Simulation summary

GaN(10-10) fully covered with Ga–NH2 and N–H groups (one adsorbate per top-layer Ga or N), band of the wag of NH2 bonded to Ga (mixed with the Ga-N stretch of NH2 bonded to Ga; the lower in wavenumber of 2 such; one mode per cell) at the reacting site after the step N-H* + HfCl4 → N-HfCl3* + HCl, 1.0 nm² cell by PBEsol (remark: the product may have lower forms; less sure, as it couples to atoms that were held) -> ω_harm 579 cm^-1
dimerized Si(100)-(2×1) with one terminal Si-I bond per dimer atom, etch step (*Si)2(*SiI)SiI + HF(g) → (*Si)2(*SiI)SiF + HI(g) (HF replacing I), 1.18 nm² cell by RPBE//r²SCAN+rVV10 (remark: r2SCAN+rVV10 missed its lab check on barriers; includes the strain of a crowded layer) -> intrinsic activation barrier (referenced to the adsorbed reactants) 1.40 eV, TS energy relative to isolated reactants 1.34 eV, E(TS) − E(adsorbed products) 2.12 eV
ordered In0.5Al0.5P [P-4m2, No. 115], Ta interstitial defect (Ta_i) by DD-RSH-CAM (remark: a lower state may be missing; spin-orbit coupling matters here, and is left out; less sure for a partly filled d or f shell; a charge may not be stable; an unsure finite-size correction; this method missed its lab check) -> (+5/+4) charge transition level above the VBM 0.02 eV, (+5/+4) charge transition level below the CBM 2.36 eV
the reaction Ni(iPr-amd)2(g) + AlH(CH3)2(g) → NiAl(s) + HiPr-amd(g) + CH3CHCH2(g) + CH3CCH(g) + CH3CN(g) + HCN(g) + 5/2 H2(g) + CH4(g), HiPr-amd: N,N'-diisopropylacetamidine, iPr-amd: N,N'-diisopropylacetamidinate by ωB97M(2) with measured sublimation enthalpies and rev-vdW-DF2's formation energy of the solid (remark: the same calculation in ωB97M-V missed its lab check) -> reaction enthalpy at 298 K 2.28 eV
N vacancy near the interface of Si3N4 on the polar faces of Al0.25Ga0.75N, 5.0 Å into the amorphous Si3N4 from interface 1, the metal face, (0001), of Al0.25Ga0.75N against Si3N4, at a site bonded to 3 Si by TASK (remark: one site in one model; includes a wider rearrangement of the stack; the carrier is trapped on other atoms nearby; its rebonding leaves an atom further out short of a bond; the same calculation in HSE06 missed its lab check) -> effective correlation energy U_eff at charge state +2 -0.68 eV
Pt_2 on hydroxylated m-HfO2(-111) (2.3 terminal and 2.3 bridging OH groups per nm²), lowest heaped or upright form by r²SCAN+rVV10 -> shortest Pt-Pt internuclear distance in the cluster 2.31 Å, nearest-neighbor distance to a surface O atom 1.99 Å, q_B(cluster) -0.11 e, m_s of the cluster (Hirshfeld, net) 1.9 μB, metal–support adhesion energy of the whole cluster, with the free cluster held in its adsorbed shape (positive if bound) 2.69 eV
V2N [P-31m, No. 162], Au diffusing by the vacancy mechanism, on V's site, paired with a vacancy of V by r2SCAN (remark: not checked against measurements; activation energies built on it missed their lab check) -> barrier to migration parallel to the (001) plane 3.14 eV, upper bound on the migration barrier for three-dimensional diffusion 3.33 eV, highest saddle-point energy for solute jumps, relative to the most stable solute–vacancy pair 3.14 eV
wurtzite AlN, N-site O adjacent to N-site O (ON–ON), charge -1, spin 1/2, about C1 symmetry, nucleus: O with 3 Al at 1.79 to 1.85 Å, part of the defect, 3.8 Å from the atom with the most spin by DD-PBE0 on HSE06 geometries (remark: this charge is never the stable one) -> ¹⁷O NQCC 3.01 MHz, atomic spin population (Voronoi partitioning) 0.002 electrons
rutile GeO2 [P42/mnm, No. 136], Pt interstitial defect (Pt_i) by r2SCAN -> distance between Pt and its nearest neighbor O in the +4 charge state 1.93 Å, distance between Pt and its nearest neighbor O in the +3 charge state 1.93 Å, distance between Pt and its nearest neighbor O in the +2 charge state 1.90 Å, distance between Pt and its nearest neighbor O in the +1 charge state 1.94 Å, distance between Pt and its nearest neighbor O in the 0 charge state 1.92 Å
amorphous InZnO_x (In/Zn = 1/2), O atom (neighbours Zn at 1.99 Å (which has 4 O), In at 2.08 Å (5 O), In at 2.14 Å (5 O); 2.47 Å from the defect) at an O vacancy holding one H (charge -1; as H on metal; the missing O was bonded to 2 In and 2 Zn; nearest metals In at 1.9 Å, Zn at 2.1 Å, Zn at 2.1 Å, In at 2.2 Å and Zn at 3.5 Å) by HSE06 on r²SCAN geometries (remark: such values missed their lab check; a learned potential made the glass; it may ionize in a larger cell; metals trap two of the electrons, and in HSE06 such forms are almost never as stable as charge +1; the sign means little, as η is near 1) -> ¹⁷O quadrupole coupling constant (C_Q) -5.62 MHz, quadrupolar asymmetry 0.92
aqueous cleavage of the Ti-O bond of Ti(OH)3-OSi(OH)3 (a cluster model of a silicate of Ti) by acid hydrolysis with H3O⁺, 3 further explicit waters, etchant at 1 mol/L, hydrolysis by ωB97M-V/C-PCM//B3LYP-D4 (remark: this method missed its lab check; includes the metal's uptake of water; the metal may hold too few waters; forms with a further bridge, which can be much lower, were left out) -> reactant-complex free energy at 25 °C, referenced to the free reactants -14.2 kJ mol⁻¹, free energy barrier to Ti–O bond breaking measured from the isolated reactants at 25 °C 30.4 kJ mol⁻¹, relative Gibbs energy of the post-reaction complex (25 °C, separated reactants as zero) 11.6 kJ mol⁻¹
TaSi2 [P6222, No. 180], potassium impurity atoms dissolved, rich limits set by the pure elements or spontaneous vacancies, ignoring other compounds by RPBE on r²SCAN geometries (remark: the same calculation in r2SCAN missed its lab check) -> equilibrium activation energy for diffusion by the Si vacancy mechanism, relative to its most stable site (Ta-rich limit) 1.71 eV, activation energy for Si-vacancy-mediated diffusion at equilibrium under Si-rich conditions, referenced to the most stable site 3.56 eV
NbAs [I41md, No. 109], isolated 0.69 nm thick (100) slab, 4 atomic layers, with 2.4 O atoms/nm² adsorbed in an ordered layer on the top face by r2SCAN (remark: this method missed its lab check on elements' work functions) -> (Φ_top + Φ_bottom)/2 4.67 eV
a single Cu adatom at an A step (with a square microfacet) of Au(111) by RPBE (remark: the same calculation in r2SCAN+rVV10 missed its lab check on metal adatoms) -> atomic adsorption energy at the ascending step edge, relative to the free atom (negative if bound) -2.725 eV
(Ga, Gd)-codoped w-AlN with Ga on 16.7% and Gd on 16.7% of cation sites, stress-free, one quasi-random Al32Ga8Gd8N48 cell, lowest unconstrained path found for polarization reversal in 48 formula units by HSE06 on r²SCAN+rVV10 geometries (remark: 4f levels left out) -> calculated VBM–CBM gap (at the transition state) 3.6 eV
reaction W(C6H6)2(g) + 15 O3(g) → W(s) + C6H6(g) + 6 CO2(g) + 15 O2(g) + 3 H2O(g) by optB88-vdW//rev-vdW-DF2 (remark: this method missed its lab check, putting depositions too far uphill) -> ZPE-uncorrected reaction energy (electronic energies only) -53.89 eV, Gibbs reaction energy at 200 °C, all gases at 1 bar each -59.89 eV, Gibbs reaction energy at 300 °C, all gases at 1 bar each -61.21 eV, Gibbs reaction energy at 400 °C, all gases at 1 bar each -62.50 eV
hydroxylated α-Al2O3(0001), with 15.3 bridging OH per nm², band of the O-H stretch of weakly hydrogen-bonded OH bonded to two Al (one mode per cell) at the reacting site after the step O-SiMe3* + TiCl4 → O-TiCl3* + SiMe3Cl (earlier: SiMe3(NMe2) binds at O-H and loses NMe2 as HNMe2), 1.4 nm² cell by r²SCAN+rVV10 (remark: the product may have lower forms) -> mean internuclear distance r of the bonds taking part in the stretch 0.968 Å, Cartesian harmonic force constant k coupling the two atoms along their bond 46.2 eV/Å², hydrogen-to-chlorine distance in the hydrogen bond 2.39 Å
V substituting for Ta in amorphous Ta40W35Si25, mean over sites by PBEsol on r²SCAN geometries (remark: not checked against measurements; a learned potential made the glass; only 2 sites gave a value) -> E_sub (vs. bulk V and bulk Ta) 0.03 eV
amorphous InGaZnO_x (In/Ga/Zn molar ratio 3/2/1), O atom (bonded to 2 In and 1 Ga at 1.93 to 2.18 Å), defect-free, quenched sample 3 by LAK on r²SCAN geometries (remark: such values missed their lab check; a learned potential made the glass) -> ¹⁷O quadrupole coupling constant (C_Q) -3.43 MHz
amorphous InGaZnO4 (cooled at 3 K/ps), Ga atom (neighbours O at 1.82, 1.84, 1.88 and 1.88 Å; nearest metal Ga at 3.08 Å), defect-free, quenched sample 6 by LAK ΔSCF on r²SCAN geometries (remark: not checked against measurements; a learned potential made the glass) -> Ga 2p XPS binding energy shift vs. the mean over Ga atoms in the defect-free film 0.14 eV
gaseous IrO2, name: iridium dioxide by binary-encounter-Bethe (BEB) theory on G0W0 levels//ωB97X-D3(BJ) (remark: not checked against measurements) -> total ionisation cross section σ_ion for 100 eV electrons 8.43 Å², total ionisation cross section σ_ion for 200 eV electrons 7.15 Å², total ionisation cross section σ_ion for 500 eV electrons 4.45 Å², total ionisation cross section σ_ion for 1000 eV electrons 2.76 Å²
CH3CHCHC adsorbate on the Co/Si-terminated CoSi2(110) facet by rev-vdW-DF2 -> total net Bader charge summed over the adsorbate atoms -1.54 e, adsorption-induced work function change at a coverage of one adsorbate per 1.21 nm² -0.54 eV, highest harmonic wavenumber of the adsorbate 3020 cm^-1
diamond (C), substitutional Ag (AgC), net spin 1 μB at charge +2 and 2 μB at charge +1 by r2SCAN (remark: the spin is unsure; the carrier changes its orbital on the way; from an extrapolated curve; such barriers missed their lab check, and real ones can be far lower) -> classical barrier for hole capture at charge state +1 (configuration-coordinate diagram) 0.01 eV
amorphous SiO2 with 4.1 OH per nm², band of the Si-O stretch of OH bonded to Hf and Si (one mode per cell) at the reacting site before the step (O)2HfCl2* + H2O → (O)2HfCl(OH)* + HCl (earlier: HfCl4 binds at O-H and loses Cl as HCl, then the grafted group loses Cl as HCl to another O-H), 1.5 nm² cell by HSE06-D3(BJ) (remark: not checked against measurements; one small patch, and a learned potential made the glass) -> surface-normal component of the infrared intensity per cell 38 km/mol